1. amorphous Ga-Zn oxide (Ga:Zn = 1:5), O atom (bonded to 2 Ga and 2 Zn; to 2 Ga and 1 Zn without the defect; 2.41 Å from the defect) at an O vacancy with one H 2.5 Å away (charge -1; as H on metal; the missing O was bonded to 1 Ga and 3 Zn; the metals nearest to the vacant site are Ga at 1.6 Å, Zn at 1.6 Å, Zn at 1.7 Å, Zn at 2.5 Å and Ga at 3.2 Å): HSE06 on r²SCAN geometries (remark: such values missed their lab check; a learned potential made the glass; metals trap two of the electrons, and in HSE06 such forms are almost never as stable as charge +1) quadrupole coupling C_Q of ¹⁷O -3.57 MHz
2. amorphous Ga-Zn-O with Ga:Zn = 2:1, O atom (bonded to 2 Ga and 1 Zn at 1.81 to 1.99 Å), defect-free, melt-quenched sample 4: LAK on r²SCAN geometries (remark: such values missed their lab check; a learned potential made the glass) quadrupole coupling C_Q of ¹⁷O 4.69 MHz
3. amorphous In-Ga oxide (In:Ga = 1:5), O atom (bonded to 3 Ga; 1.77 Å from the defect) at interstitial H (charge -1; as a hydroxyl; nearest metals Ga at 2.4 Å, Ga at 2.5 Å, In at 2.6 Å, Ga at 3.0 Å and Ga at 3.1 Å): HSE06 on r²SCAN geometries (remark: such values missed their lab check; a learned potential made the glass; metals trap two of the electrons, and in HSE06 such forms are almost never as stable as charge +1) quadrupole coupling C_Q of ¹⁷O 4.42 MHz
4. amorphous Ga-Zn-O with Ga:Zn = 5:1, O atom (bonded to 2 Ga and 1 Zn; 2.61 Å from the defect) at interstitial H (charge -1; as H on metal; nearest metals Ga at 1.5 Å, Ga at 2.4 Å, Ga at 2.6 Å, Ga at 3.0 Å and Ga at 3.1 Å): LAK on r²SCAN geometries (remark: such values missed their lab check; a learned potential made the glass; usually not the lowest form at this charge) quadrupole coupling C_Q of ¹⁷O 4.89 MHz
5. amorphous In-Ga-Zn oxide (In:Ga:Zn = 2:3:1), O atom (bonded to 1 In, 2 Ga and 1 Zn; 2.90 Å from the defect) at interstitial H (charge -1; as H on metal; nearest metals In at 1.8 Å, In at 2.1 Å, Ga at 2.7 Å, Ga at 2.8 Å and In at 3.2 Å): LAK on r²SCAN geometries (remark: such values missed their lab check; a learned potential made the glass; the structure isn't a minimum in HSE06; usually not the lowest form at this charge; includes a lasting rearrangement of the glass; the sign means little, as η is near 1) quadrupole coupling C_Q of ¹⁷O -2.52 MHz
6. In-Ga-Zn oxide (amorphous, 1:3:2 metal atomic ratio), O atom (bonded to 2 Ga and 2 Zn at 1.87 to 2.26 Å), defect-free, melt-quenched sample 6: r²SCAN with semicore states (remark: such values missed their lab check; a learned potential made the glass) quadrupole coupling C_Q of ¹⁷O 3.05 MHz
7. amorphous In-Ga-Zn oxide (In:Ga:Zn = 1:1:2), O atom (bonded to 4 Zn; 2.88 Å from the defect) at interstitial H (charge -1; as a hydroxyl; nearest metals Zn at 2.4 Å, Zn at 2.5 Å, Zn at 2.6 Å, Zn at 2.7 Å and In at 2.8 Å): r²SCAN (remark: such values missed their lab check; a learned potential made the glass; it may ionize in a larger cell; metals trap two of the electrons, and in HSE06 such forms are almost never as stable as charge +1) quadrupole coupling C_Q of ¹⁷O 1.28 MHz, field-gradient asymmetry η 0.43
8. low-density a-InGaZnO4 (ρ = 5.24 g/cm³), O atom (bonded to 2 In and 1 Zn; 3.59 Å from the defect) at an O vacancy with one H 2.6 Å away (charge -1; as H on metal; the missing O was bonded to 2 In and 2 Zn; the metals nearest to the vacant site are In at 1.6 Å, In at 2.0 Å, Zn at 2.2 Å, Zn at 2.3 Å and Ga at 3.4 Å): LAK on r²SCAN geometries (remark: such values missed their lab check; a learned potential made the glass; metals trap two of the electrons, and in HSE06 such forms are almost never as stable as charge +1) quadrupole coupling C_Q of ¹⁷O 4.25 MHz
9. amorphous In-Ga-O with In:Ga = 2:1, O atom (bonded to 2 In and 1 Ga; to 3 In and 1 Ga without the defect; 2.78 Å from the defect) at an O vacancy with one H 2.6 Å away (charge -1; as H on metal; the missing O was bonded to 3 In and 1 Ga; the metals nearest to the vacant site are In at 1.7 Å, Ga at 2.2 Å, In at 2.2 Å, Ga at 2.5 Å and Ga at 3.5 Å): LAK on r²SCAN geometries (remark: such values missed their lab check; a learned potential made the glass; metals trap two of the electrons, and in HSE06 such forms are almost never as stable as charge +1) quadrupole coupling C_Q of ¹⁷O 4.12 MHz
10. amorphous In-Ga-Zn oxide (In:Ga:Zn = 2:1:1), O atom (bonded to 3 In and 1 Ga at 1.93 to 2.22 Å), defect-free, quenched sample 8: r²SCAN with semicore states (remark: such values missed their lab check; a learned potential made the glass) quadrupole coupling C_Q of ¹⁷O -2.04 MHz
11. In-Ga-Zn oxide (amorphous, 1:3:6 metal atomic ratio), O atom (bonded to 1 Ga and 3 Zn at 1.88 to 2.11 Å), defect-free, melt-quenched sample 5: LAK on r²SCAN geometries (remark: such values missed their lab check; a learned potential made the glass) quadrupole coupling C_Q of ¹⁷O -1.74 MHz
12. amorphous In-Zn-O with In:Zn = 1:3, O atom (bonded to 4 Zn; 3.35 Å from the defect) at interstitial H (charge +1; as a hydroxyl; nearest metals Zn at 2.4 Å, Zn at 2.5 Å, In at 2.6 Å, In at 2.9 Å and Zn at 2.9 Å): HSE06 on r²SCAN geometries (remark: such values missed their lab check; a learned potential made the glass; includes a lasting rearrangement of the glass) quadrupole coupling C_Q of ¹⁷O 2.90 MHz
13. amorphous Ga-Zn-O with Ga:Zn = 1:1, O atom (neighbours Ga at 1.87 Å (which has 4 O), Ga at 1.88 Å (2 O), Zn at 1.93 Å (4 O); 2.73 Å from the defect) at an O vacancy holding one H (charge -1; as H on metal; the missing O was bonded to 2 Ga and 2 Zn; nearest metals Ga at 1.1 Å, Ga at 1.7 Å, Zn at 2.3 Å, Zn at 2.4 Å and Zn at 3.5 Å): r²SCAN (remark: such values missed their lab check; a learned potential made the glass; metals trap two of the electrons) quadrupole coupling C_Q of ¹⁷O 5.79 MHz, field-gradient asymmetry η 0.58
14. amorphous In-Ga-O with In:Ga = 1:2, O atom (bonded to 1 In and 2 Ga; 3.37 Å from the defect) at an O vacancy holding one H (charge +1; as H on metal; the missing O was bonded to 1 In and 2 Ga; nearest metals Ga at 1.9 Å, In at 2.2 Å, Ga at 2.3 Å, Ga at 3.1 Å and Ga at 3.7 Å): LAK on r²SCAN geometries (remark: such values missed their lab check; a learned potential made the glass) quadrupole coupling C_Q of ¹⁷O 5.09 MHz
15. In-Ga-Zn oxide (amorphous, 3:2:1 metal atomic ratio), O atom (bonded to 2 In and 2 Ga; 2.93 Å from the defect) at interstitial H (charge -1; as H on metal; nearest metals Ga at 1.5 Å, In at 2.3 Å, Ga at 3.4 Å, Ga at 3.7 Å and Zn at 3.8 Å): r²SCAN (remark: such values missed their lab check; a learned potential made the glass; usually not the lowest form at this charge; includes a lasting rearrangement of the glass) quadrupole coupling C_Q of ¹⁷O 3.01 MHz, field-gradient asymmetry η 0.01
16. amorphous In-Zn-O with In:Zn = 2:1, O atom (bonded to 4 In at 2.14 to 2.22 Å), defect-free, melt-quenched sample 8: LAK on r²SCAN geometries (remark: such values missed their lab check; a learned potential made the glass) quadrupole coupling C_Q of ¹⁷O 2.00 MHz